Calculated properties

When the ligand transfer F* + SiCl4 → Cl* + SiFCl3, which hands Cl to a top Al atom (originally bonded to 6 F; already with 1 Cl in place of as many F) on alpha-AlF<sub>3</sub> (01-12), 6-fold coordinated site (periodic surface cell, 1.92 nm² in area) is calculated with r2SCAN+rVV10, the interatomic Cl-Al distance in the activated complex (bond made by the reaction) is 2.61 Å, the interatomic Si-F distance in the activated complex (bond made by the reaction) is 1.69 Å, the r(Si-Cl) at the TS, bond broken is 2.56 Å, the r(F-Al) at the TS, bond broken is 1.91 Å and the lower bound on the imaginary frequency of the transition state is 159 cm-1. We ran r2SCAN+rVV10 on the ligand transfer F* + TiCl4 → Cl* + TiFCl3, which hands Cl to a top Al atom (originally bonded to 4 F and 2 O) on AlOF (amorphous) (periodic surface cell, 1.39 nm² in area) (remark: one site of one small amorphous model; the starting site has a lower form) and found that its interatomic Cl-Al distance in the activated complex (bond made by the reaction) is 2.36 Å, its interatomic Ti-F distance in the activated complex (bond made by the reaction) is 2.10 Å, its r(Ti-Cl) at the TS, bond broken is 3.12 Å and its lower bound on the imaginary frequency of the transition state is 58 cm-1.